Calculations on a neutral C-on-N antisite defect (CN) in monoclinic Ti8C3N2 (C2/m) (26-atom simulation cell) with DFT-r2SCAN yield an average DOS within approximately ±0.4 eV of the Fermi level of 0.450 states/eV per atom. With BEEF-vdW, we obtain for In substituting for Zn in Mg3Y3AgCuZn (P3) (1 in 6) an average DOS within approximately ±0.4 eV of the Fermi level of 0.845 states/eV per atom.